First-principles data

Mo2WTaSe8 (Pmm2, orthorhombic) was studied in GFN1-xTB (tight binding), where its bulk modulus equals 51 GPa.

ordered W0.25Mo0.75N (Fmm2, orthorhombic) was studied in MACE-MPA-0 (machine-learned potential), where its bulk modulus equals 420 GPa.

Experimentally, Cu (Fm-3m) has a bulk modulus of 140 GPa (fcc). Within revPBE, fcc copper is found to have a bulk modulus of 127 GPa.

AlGaAuSb3 (Imm2, orthorhombic) was studied in SevenNet-0 (machine-learned potential), where its bulk modulus equals 48 GPa.

ZnCdBeSe3 (P3m1, trigonal) was studied in MACE-MPA-0 (machine-learned potential), where its bulk modulus equals 56 GPa.

Within PET-OMAD-S (machine-learned potential), ordered Ge0.5Si0.5SSe (C2, monoclinic) (C2 atomic arrangement with 50% mixed pairs) is found to have a bulk modulus of 21 GPa.

Within DFT (r2SCAN), KMgBi (P4/nmm) is found to have a bulk modulus of 22 GPa.

Within SevenNet-0 (machine-learned potential), NbCuO3 (R-3, rhombohedral) is found to have a bulk modulus of 59 GPa.

VTa2N3 (Pmn21, orthorhombic) was studied in PET-OMat-S (machine-learned potential), where its bulk modulus equals 336 GPa.

In experiments on Fe (α, Im-3m), the bulk modulus is 170 GPa. hcp iron was studied in DFT (PBEsol), where its bulk modulus equals 324 GPa.

Within PET-OMAD-S (machine-learned potential), NbTi2ZrSi8 (Pm, monoclinic) is found to have a bulk modulus of 136 GPa.

Within MACE-MPA-0 (machine-learned potential), Ru2TaLi (Fm-3m, cubic) is found to have a bulk modulus of 170 GPa.